Simulation summary

DFT-r2SCAN gives a Mg-for-Ga substitution neighboring a Li interstitial in GaN (charge state 0) (remark: such values missed their lab check) an initial-state N 1s core-level binding energy shift relative to the pristine crystal for an atom 1.7 Å from the defect center of -0.41 eV, a N 1s core-electron binding energy shift ΔCEBE referenced to defect-free bulk (initial-state model, mean of 2 atoms at a distance of 2.0 Å from the defect centre) of -0.56 eV, a N 1s core-electron binding energy shift ΔCEBE referenced to defect-free bulk (initial-state model, mean of 2 atoms at a distance of 2.9 Å from the defect centre) of 0.22 eV, an initial-state N 1s core-level binding-energy shift relative to the perfect crystal (single atom 3.1 Å from the defect center, lower value of the 2 inequivalent sites at that distance) of -0.87 eV, an initial-state N 1s core-level binding energy shift relative to the pristine crystal for an atom 3.1 Å from the defect center (higher value of 2 inequivalent site types at that distance) of 0.15 eV and an initial-state N 1s core-level binding energy shift relative to the pristine crystal for an atom 3.8 Å from the defect center of -0.01 eV.